DFT results

Within optB88-vdW, ordered LiVSe1.5S0.5 [P3m1] is found to have a conduction-band effective mass of 1.02 m_e.